Computed values

Compound  Space group  Case  experiment  Theory  Remark  Result
Hg4ZnTe5  I-4m2  -  -  Stillinger-Weber (force field)  without LO-TO splitting  ω$_{max}$(Γ) 256 cm^-1
rhombohedral ordered Mg$_{0.8}$Zn$_{0.2}$O  R-3m, rhombohedral  -  -  rigid-ion Morse (force field)  -  average volume per atom 9 Å³/atom
anatase TiO2  I41/amd  -  TiO2 (rutile, P42/mnm): shear modulus 111.5 GPa (polycrystal, 298 K), Poisson's ratio 0.28, longitudinal speed of sound 9.21 km/s; TiO2 (tetragonal): Young's modulus 283 GPa  PBEsol  -  modulus of rigidity (Hill average) 57.92 GPa; Young's modulus (Voigt–Reuss–Hill average) 157.8 GPa; total energy with respect to the C2/m structure -1.38 meV per atom; Voigt-Reuss-Hill Poisson ratio ν$_{VRH}$ 0.363; v$_L$ (polycrystal) 8.294 km/s
rhombohedral Ga$_3$Al$_4$As$_7$  R3m, rhombohedral  R3m order with 14% unlike pairs  -  PBE  -  density 4.225 g/cm^3; mean NN distance 2.483 Å; cell parameter a 4.059 Å; lattice parameter c 69.54 Å
TmFe6Co6C6  R-3m  -  -  PBE  -  cell parameter a 9.248 Å; lattice parameter c 7.297 Å
tetragonal ordered Hf$_{0.5}$Zr$_{0.5}$SiO$_4$  I-4m2, tetragonal  +1% biaxial strain in the (110) plane, other dimensions held  -  PBE  -  computed minimum direct energy gap 4.897 eV
graphite (C)  P63/mmc  +3% biaxial strain in the (0001) plane, other dimensions held  unstrained C (hexagonal graphite, P63/mmc): highest zone-centre phonon 1588 cm⁻¹ (298 K, E1u mode, infrared-active, infrared reflectance)  GFN1-xTB (tight binding)  doubtful: differences from other cells or methods may come from unequal k-meshes, smearings or other settings; without LO-TO splitting  ω$_{max}$(Γ) 1244 cm^-1
tetragonal Li$_2$PdH$_4$  I4/mmm, tetragonal  -  -  LDA  -  computed minimum direct energy gap 1.964 eV
monoclinic ordered Sc$_{0.75}$In$_{0.25}$N  C2/m, monoclinic  -  -  MACE-MPA-0 (machine-learned potential)  -  bulk modulus B$_0$ 184 GPa
trigonal TaNbC  P3m1, trigonal  P3m1 order with 40% unlike pairs  -  r2SCAN  doubtful: it includes the strain energy of another functional's geometry  E$_f$ -0.7 eV/atom
wurtzite BeS  -  -  -  revPBE+D3(BJ)  -  m$_h$* (harmonic average over directions) 0.580 m_e
orthorhombic BiVAs$_2$Br$_2$  Pmm2, orthorhombic  -  -  LDA  -  average volume per atom 25 Å³/atom
trigonal ordered WS$_{0.25}$Se$_{1.75}$  P3m1, trigonal  -  -  GFN1-xTB (tight binding)  -  electron effective mass m* 0.70 m_e
α-quartz GeO$_2$  P3$_1$21, trigonal  -  formation enthalpy -132.3 kcal/mol (hexagonal, α-quartz type, 298 K)  PBEsol  -  E$_f$ -1.7 eV/atom
monoclinic NiPSe$_3$  C2/m, monoclinic  -  optical gap 1.2 eV  PBE  -  computed energy band gap 0.3 eV
W2S3Se  -  sheet, -0.5% uniaxial strain in its plane, at right angles to a shortest lattice vector  -  GFN1-xTB (tight binding)  -  energy difference ΔE with respect to the unstrained lattice 0.264 meV per atom; uniaxial stress (tension positive) -0.567 N/m